{"compound": "In4PAs2Sb", "space_group": "P-42m", "system": "neutral In-on-P antisite, 32-atom cell", "method": "HSE", "calculated gap between filled and empty levels [eV]": 0.000}
{"compound": "TiFeAs", "space_group": "#189", "method": "optB88-vdW", "remark": "doubtful: it includes the strain energy of another functional's geometry", "formation energy [eV/atom]": -0.59}
{"compound": "LaAu2AgAl2 (11-20)", "space_group": "#164", "system": "thickness t = 11.0 Å", "method": "LDA", "remark": "doubtful: it includes the strain energy of another functional's geometry", "surface energy [J/m2]": 1.29}
{"compound": "hexagonal YH3O3", "space_group": "P63/m", "system": "(0001) surface, 8.7 Å film", "method": "HSE", "calculated smallest direct gap [eV]": 5.477}